{"formula": "orthorhombic ordered Mg0.4Zn0.6S0.4Se0.6", "sg": "Imm2, #44", "case": "+1% biaxial strain in the (010) plane", "xc": "PBEsol", "volume [A^3/atom]": 22.7}
{"formula": "trigonal TiMnTe4", "sg": "P-3m1, #164", "case": "-1.5% biaxial strain in the (0001) plane", "xc": "rev-vdW-DF2", "magnetic moment [Bohr magnetons per atom]": 0.42}
{"formula": "Tl2Te", "sg": "P-3m1", "case": "+4.5% biaxial strain in the (0001) plane, other dimensions held", "xc": "PBEsol", "remark": "doubtful: it relaxed to a cell whose proportions differ from the given one's by over 8%", "theoretical smallest valence-to-conduction band gap at the same k-point [eV]": 0.825}
{"formula": "YHfNO2", "sg": "I212121", "xc": "TASK", "orientationally averaged effective hole mass (harmonic average) [m_0]": 0.999}
{"formula": "tetragonal Sc2Co9Ga", "sg": "P4/mmm, #123", "xc": "HISS", "magnetic moment [Bohr magnetons per atom]": 1.17}
{"formula": "PdCu2In2", "sg": "R-3m", "xc": "optB88-vdW", "volume [A^3/atom]": 17.2}
{"formula": "orthorhombic B3P2As", "sg": "Pmm2, #25", "xc": "HSE06", "theoretical smallest valence-to-conduction band gap at the same k-point [eV]": 2.080}
{"formula": "monoclinic Pd3Au8", "sg": "C2/m, #12", "xc": "EAM (force field)", "G_H [GPa]": 33.07, "VRH Young's modulus [GPa]": 93.27, "ν (Hill average)": 0.410, "longitudinal acoustic velocity (polycrystalline average) [km/s]": 3.521, "shear sound speed (polycrystalline) [km/s]": 1.375, "Θ_D (elastic) [K]": 182.8}
{"formula": "triclinic C13H12N2O2", "sg": "P-1, #2", "case": "+2.4% biaxial strain in the (001) plane, other dimensions held", "xc": "r²SCAN+D4", "orientationally averaged effective hole mass (harmonic average) [m_0]": 4.828, "elastic strain energy [meV atom⁻¹]": 0.541, "mean biaxial stress (tension positive) [GPa]": 0.347}
{"formula": "tetragonal MnAgGa2", "sg": "P4/mmm, #123", "xc": "PBEsol", "theoretical band gap [eV]": 0.00}
{"formula": "pyrite-type GeN2", "case": "-3% uniaxial strain along [111]", "xc": "mBJ", "electron effective mass [m_0]": 0.59}
{"formula": "trigonal ordered Hf0.5Ti1.5BiP", "sg": "P3m1, #156", "xc": "SCAN+rVV10", "volume [A^3/atom]": 19.0}
{"formula": "tetragonal LaAu2SbAs", "sg": "P4/nmm, #129", "case": "on the lattice of LaPd2SbAs", "xc": "r2SCAN", "remark": "doubtful", "density of states within about 0.2 eV of the Fermi energy [states/eV per atom]": 0.227}
{"formula": "triclinic ReTe2Cl12", "sg": "P-1, #2", "case": "+2.4% uniaxial strain along [001], other dimensions held", "xc": "HSE06", "magnetic moment [Bohr magnetons per atom]": 0.20}
{"formula": "trigonal WMo2TiSe8", "sg": "P3m1, #156", "case": "+1.2% uniaxial strain along [11-20]", "xc": "GFN1-xTB (tight binding)", "remark": "doubtful: it relaxed to a cell whose proportions differ from the given one's by over 8%", "density of states within about 0.4 eV of the Fermi energy [states/eV per atom]": 0.336, "elastic strain energy [meV atom⁻¹]": 1.060, "longitudinal stress in uniaxial tension (+) or compression (−) [GPa]": 1.384}
{"formula": "tetragonal ordered Sr0.5Ca0.5Pt2Sb2", "sg": "P4mm, #99", "case": "+4.5% biaxial strain in the (001) plane", "xc": "PBEsol", "volume [A^3/atom]": 23.3}